Calculated properties

With detailed balance with unit sticking on r2SCAN+rVV10//rev-vdW-DF2, we obtain for CO$_{2}$ on the Al-terminated (110) surface of D0₂₃ ZrAl$_{3}$ (remark: the same calculation in rev-vdW-DF2 missed its lab check on binding energies) a log10(k$_{des}$/s⁻¹) at 200 °C of 5.3, a log10(k$_{des}$/s⁻¹) at 300 °C of 7.2 and a log10(k$_{des}$/s⁻¹) at 400 °C of 8.5. With transition-state theory on r2SCAN+rVV10, we obtain for a single silicon atom on the (100) face of gold (remark: this method missed its lab check on barriers) an adatom hop rate per path along the easy diffusion direction at 25 °C of 5.5e-06 s⁻¹, an adatom hop rate per path along the easy diffusion direction at 100 °C of 0.022 s⁻¹, an adatom hop rate per path along the easy diffusion direction at 250 °C of 290 s⁻¹ and an adatom hop rate per path along the easy diffusion direction at 400 °C of 55000 s⁻¹. Calculations on an O atom (of a hydroxyl; neighbours Ga at 1.87 Å (which has 4 O), Ga at 1.91 Å (4 O); H at 1.009 Å; 1.01 Å from the defect) at interstitial H (charge +1; as a hydroxyl; nearest metals Ga at 2.4 Å, Ga at 2.5 Å, Ga at 2.5 Å, Zn at 3.0 Å and Ga at 3.1 Å) in gallium zinc oxide (amorphous, 5 Ga per 1 Zn) (1 eV broadening, energy scale calibrated to ZnO's measured peak) with LAK with a full core hole on r2SCAN geometries (remark: such values missed their lab check; a learned potential made the glass) yield an O K-edge absorption onset at a cross section of 0.25 Mb of 534.56 eV, an intensity-weighted mean energy of the O K-edge absorption (528–548 eV) of 539.72 eV and an energy position E$_{max}$ of the only O K-edge XAS maximum of 540.2 eV. With DD-PBE0 on HSE06 geometries, we obtain for Al on the Hf site neighboring F on the O site (AlHf–FO) in ZrHfO$_{4}$ (space group #7) (polar orthorhombic phase, Hf and Zr in alternate (001) planes, charge -1, spin 1/2, on the O site with 2 Hf and 1 Zr at a mean 2.11 Å, about C1 symmetry, nucleus: Zr with 7 O at 2.04 to 2.30 Å, 3.55 Å from the atom with the most spin) a net spin within the atom's Voronoi cell of 0.007 electrons. With TASK, we obtain for the V_N + 2H defect close to the interface of Si$_{3}$N$_{4}$ on the polar faces of GaN (1.5 Å into the amorphous Si3N4 from interface 1, the Ga face, (0001), of GaN against Si3N4) (remark: one site in one model; one charge is only metastable; the glass itself may hold the carrier; the passivant doesn't stay bonded at the defect; the defect moves or rebonds away from this site; the same calculation in HSE06 missed its lab check) a (+3/+1) charge transition level above the VBM of GaN of 0.43 eV and a (+2/+1) charge transition level above the VBM of GaN of -0.52 eV. Calculations on Sr on Al's site in wurtzite AlN (space group P63mc) (charge +1, spin 1, about Cs symmetry, nucleus: N with 4 Al at 1.86 to 1.91 Å, 2.77 Å from the atom with the most spin, mean of 2 alike) with DD-PBE0 on HSE06 geometries yield an isotropic ¹⁴N hfcc of 2.15 MHz, a ¹⁴N dipolar HFCC A$_{dip}$ (A∥ = A$_{iso}$ + 2A_dip) of 1.66 MHz, a ¹⁴N NQCC of -0.08 MHz and a net spin within the atom's Voronoi cell of 0.058 electrons. With LAK ΔSCF on r2SCAN geometries, we obtain for an O atom (neighbours Ga at 1.81 Å (which has 4 O), Ga at 1.88 Å (5 O), In at 2.10 Å (6 O); 3.44 Å from the defect) at an O vacancy (charge 0; the missing O was bonded to 3 In and 1 Ga; nearest metals In at 1.9 Å, In at 2.1 Å, In at 2.4 Å, Ga at 2.4 Å and Ga at 3.7 Å) in a-InGaZnO (In:Ga:Zn = 3:2:1) (remark: not checked against measurements; a learned potential made the glass; it may ionize in a larger cell) an O 1s XPS binding energy shift vs. the mean over O atoms in the defect-free film of -0.84 eV. With r2SCAN+rVV10, we obtain for one Cd atom on defect-free freestanding single-layer 1T-TiS$_{2}$ (at the transition state for passing through) an atom-to-midplane distance of the sheet of 0.17 Å, a Bader charge on the Cd atom of 0.76 e, a Hirshfeld magnetic moment of Cd of 0.00 μB, a net spin moment of 0.01 μB, a shortest Cd-S distance of 2.39 Å and a shortest Cd-Ti distance of 2.53 Å. Calculations on an In atom (bonded to 4 O and 1 H; to 6 O without the defect; 1.82 Å from the defect) at an O vacancy with one H 3.4 Å away (charge -1; as H on metal; the missing O was bonded to 3 In and 1 Zn; the metals nearest to the vacant site are Ga at 1.6 Å, In at 1.7 Å, In at 2.4 Å, Zn at 3.0 Å and In at 3.6 Å) in amorphous In-Ga-Zn oxide (In:Ga:Zn = 2:1:1) with HSE06 on r2SCAN geometries (remark: such values missed their lab check, which had only other elements; a learned potential made the glass; metals trap two of the electrons, and in HSE06 such forms are almost never as stable as charge +1) yield a ¹¹⁵In quadrupolar coupling constant C_Q of -149 MHz. With CCSD(T)//ωB97X-D3(BJ), we obtain for the gas-phase dissociative electron attachment e⁻ + c-C4H3F5 → C4H3F4 (SMILES F[C]1CC(F)C1(F)F) + F⁻ (parent molecule: 1,1,2,2,3-pentafluorocyclobutane) (remark: not checked against measurements) a 0 K thermochemical threshold energy of 1.75 eV. With r2SCAN+rVV10, we obtain for an unsupported orthorhombic SnO$_{2}$(001) film (α-PbO$_{2}$ type, Pbcn, 10 cation layers) (indexed on a 4.7 × 5.7 × 5.2 Å cell, bare) (remark: not checked against measurements; the k-mesh can miss a band edge) a mean ionization potential (IP) of the top and bottom surfaces of 7.54 eV, an E$_{vac}$ − E$_{CBM}$ averaged over both faces of 6.26 eV and a theoretical energy gap (counting any surface states) of 1.27 eV. Calculations on the reaction CH3* + H* → CH4(g) (recombinative desorption) at two top atoms that face each other across a trough (Ga-CH3 and Sb-H) on otherwise clean GaSb(110) (1.58 nm² cell) with transition-state theory on r2SCAN+rVV10 (remark: this method missed its lab check on barriers) yield a common logarithm of the reaction rate constant over the barrier (s⁻¹) at T = 400 °C of 4.8, a common logarithm of the reaction rate constant over the barrier (s⁻¹) at T = 550 °C of 6.2 and a common logarithm of the reaction rate constant over the barrier (s⁻¹) at T = 700 °C of 7.1. With ωB97M-V//ωB97X-D3(BJ), we obtain for the formation of IrH(C$_{2}$H$_{5}$)I(PF$_{3}$)$_{3}$ from IrH(PF$_{3}$)$_{3}$ and CH$_{3}$CH$_{2}$I by gas-phase oxidative addition an Eckart tunneling correction factor for the highest transition state at 100 °C of 1.2, an Eckart tunneling correction factor for the highest transition state at 200 °C of 1.1, an Eckart tunneling correction factor for the highest transition state at 300 °C of 1.1 and an Eckart tunneling correction factor for the highest transition state at 400 °C of 1. Calculations on Sn on the Hf site neighboring H in an interstitial position ($\mathrm{Sn_{Hf}}$–$\mathrm{H_{i}}$) in baddeleyite-type HfO$_{2}$ (net spin 1 μB at charge -2 and 0 μB at charge -3) with HISS (remark: one charge is never the lowest (negative U); the pair isn't bound at some charges; such values missed their lab check) yield a structural relaxation energy of the q = -2 state from the atomic positions of the q = -3 state of 1.34 eV, a dimensionless Huang–Rhys coupling constant S for the defect relaxing in charge state -2 from its charge -3 geometry of 35, an effective phonon energy at charge -2, -2/-3 configuration coordinate of 33 meV, a structural relaxation energy of the q = -3 state from the atomic positions of the q = -2 state of 1.33 eV, a dimensionless Huang–Rhys coupling constant S for the defect relaxing in charge state -3 from its charge -2 geometry of 37 and an effective phonon energy at charge -3, -2/-3 configuration coordinate of 32 meV. With r2SCAN, we obtain for the 12 O atoms (those within 4 Å of the defect) at an O vacancy (charge +2; the missing O was bonded to 2 In and 2 Zn; nearest metals Zn at 2.2 Å, Zn at 2.2 Å, Ga at 2.7 Å, In at 2.8 Å and In at 2.9 Å) in a-InGaZnO (In:Ga:Zn = 1:1:4) (remark: not checked against measurements; a learned potential made the glass; without the cell's charged background, about 0.2 eV higher per unit of positive charge) a mean initial-state ΔE$_{B}$(O 1s) relative to the same atoms with no defect of 0.23 eV. With ωB97M-V/SMD//B3LYP-D4 with 12 explicit outer waters, we obtain for aqueous [Ru(C6H5O7)(H2O)3]⁻ (octahedral, singlet, ligand bound by 1 alcohol OH and 2 carboxyl O, protonated at coordinated alcohol O; ligand, in any protonation state: citrate) (remark: a structure keeps a stray imaginary mode) a summed IAO partial charge of the outer waters of -0.13 e.